{"compound": "Co3Cr5P4", "space_group": "Pm, no. 6", "method": "r²SCAN", "heat of formation [eV per atom]": -0.53}
{"compound": "RuCaO5", "space_group": "P1, no. 1", "method": "r²SCAN", "average volume per atom [Å^3/atom]": 14.9}
{"compound": "arsenolamprite (As)", "method": "r2SCAN+rVV10", "total magnetic moment per atom [μ_B/atom]": 0.00}
{"compound": "Zr3Si", "space_group": "P42/n, no. 86", "experiment": "formation enthalpy = -52 kcal/mol (single crystal, 298.15 K)", "method": "r²SCAN", "heat of formation [eV per atom]": -0.60}
{"compound": "CuMn3Po4", "space_group": "P4/nmm, no. 129", "system": "double counting: fixed, kelvin: 600", "method": "r2SCAN+DMFT at 600 K with a fixed double counting, paramagnetic", "charge gap of the paramagnetic DMFT solution [eV]": 0.0, "largest long-lived local moment along one axis in paramagnetic DMFT [μ_B]": 4.01, "largest instantaneous local magnetic moment along one axis from DMFT [μ_B]": 4.09}
{"compound": "wurtsalt ZrZnN2", "method": "r²SCAN", "shear modulus [GPa]": 89, "elastic modulus [GPa]": 231}
{"compound": "CaCO3", "space_group": "P-1, no. 2", "method": "r²SCAN", "total magnetic moment per atom [μ_B/atom]": 0.00}
{"compound": "CrSc2ZnO6", "space_group": "C2/c, no. 15", "method": "r2SCAN+U", "calculated density [g cm⁻³]": 4.53, "energy relative to competing phases [meV per atom]": 110}